First-principles data

* YSi2TaO8 (I-4m2), neutral Si vacancy (site 2 of 2), 36-atom cell, from the pure elements: r2SCAN (remark: doubtful) formation energy E_f 11.76 eV
* anatase hafnium dioxide (100), t_film = 4.0 Å: PBEsol E_vac − E_VBM 7.16 eV
* orthorhombic ordered Ga₀.₅Al₀.₅As (Pmc2₁, no. 26), neutral antisite aluminum on the gallium sublattice (Al_Ga), pure-element reservoirs, 32-atom supercell: LDA (remark: doubtful: it includes the strain energy of another functional's geometry) formation energy E_f -0.34 eV
* monoclinic Zr₂TaTiSi₈ (Cm, no. 8): revPBE (remark: doubtful: it includes the strain energy of another functional's geometry) ΔEf -0.51 eV atom⁻¹
* Ca6Ag6SbAsP4 (P-6): PBEsol volume 20.2 Å³ per atom
* orthorhombic WSnTe₄ (Imma, no. 74): optB88-vdW ΔEf -0.01 eV atom⁻¹
* trigonal Cd₅HgS₆ (P3m1, no. 156), phosphorus on the sulfur site (P_S) (site 1 of 6), site fraction 1/18: PBEsol a 4.121 angstrom, lattice constant c 20.25 angstrom, mean dopant–neighbour distance over the 4 closest atoms 2.486 angstrom, ΔV_atom/V_atom 0.004 %
* SrCd2P2 (P-3m1), (0001) surface, 7.3 Å film: WC (remark: doubtful: it includes the strain energy of another functional's geometry) surface formation energy 0.54 J/m2
* Al2GaP2As (Imm2), (010) surface, 7.9 Å film: PBE0@PBE E_vac − E_VBM 6.21 eV
* Hf3ZrSn4Te16, sheet: r2SCAN WF 5.31 eV
* monoclinic CoNiSi₂ (001) (P2₁, no. 4), t_film = 8.8 Å: PBEsol WF 4.77 eV
* cubic MgAg₂Al (110) (Fm3̄m, no. 225), t_film = 9.2 Å: PBE+D3(BJ) average DOS within approximately ±0.2 eV of the Fermi level 0.348 states/eV per atom
* PbFCl-type barium hydride chloride (100), t_film = 8.7 Å: HSE06@PBE E_vac − E_VBM 5.57 eV
* orthorhombic ordered W₀.₇₅Mo₀.₂₅O₃ (Pmm2, no. 25), niobium on the tungsten site (Nb_W) (site 2 of 2), site fraction 1/6: PBEsol a 5.324 angstrom, lattice constant b 10.63 angstrom, lattice constant c 3.973 angstrom, mean dopant–neighbour distance over the 5 closest atoms 1.921 angstrom, ΔV_atom/V_atom 1.143 %
* AlB2-type NbB2 (P6/mmm), (10-11) surface, 12.5 Å film: PET-OMat-S (machine-learned potential) surface formation energy 1.88 J/m2
* L11 NiCu (112̄0), t_film = 8.8 Å: SevenNet-0 (machine-learned potential) surface formation energy 1.71 J/m2